{"compound": "Er2Th3Mg3", "space_group": "Im-3m, no. 229", "method": "r²SCAN", "remark": "4f moments left out", "net magnetic moment μ [Bohr magnetons per atom]": 0.00}
{"compound": "RbCuCdI6", "space_group": "P2, no. 3", "method": "r2SCAN+rVV10", "net magnetic moment μ [Bohr magnetons per atom]": 0.00}
{"compound": "ordered Sr0.5Ca0.5PbS2", "space_group": "P4mm, no. 99", "method": "r²SCAN", "net magnetic moment μ [Bohr magnetons per atom]": 0.00}
{"compound": "AgAuCl4 (silver tetrachloroaurate)", "space_group": "I-4, no. 82", "method": "optB86b-vdW", "net magnetic moment μ [Bohr magnetons per atom]": 0.00}
{"compound": "Cd3Sb2S4Br4", "space_group": "C2/m, no. 12", "method": "r2SCAN+D4", "net magnetic moment μ [Bohr magnetons per atom]": 0.00}
{"compound": "NaIrS2", "space_group": "P63/mmc, no. 194", "method": "r²SCAN", "net magnetic moment μ [Bohr magnetons per atom]": 0.00}
{"compound": "MgNb2H4", "space_group": "R-3m, no. 166", "method": "r²SCAN", "net magnetic moment μ [Bohr magnetons per atom]": 0.00}
{"compound": "RbGaO2", "space_group": "P-62c, no. 190", "method": "r²SCAN", "net magnetic moment μ [Bohr magnetons per atom]": 0.00}
{"compound": "Ge2TaSe4", "space_group": "P3m1, no. 156", "method": "r²SCAN", "remark": "the magnetic order is undecided", "net magnetic moment μ [Bohr magnetons per atom]": 0.11}
{"compound": "Cs2HgPdCl6", "space_group": "I4/mmm, no. 139", "method": "HSE06", "net magnetic moment μ [Bohr magnetons per atom]": 0.00}
{"compound": "ZrNbSe", "space_group": "P4/nmm, no. 129", "method": "r²SCAN", "net magnetic moment μ [Bohr magnetons per atom]": 0.00}
{"compound": "PdCuAl4", "space_group": "P4/mmm, no. 123", "method": "r²SCAN", "net magnetic moment μ [Bohr magnetons per atom]": 0.00}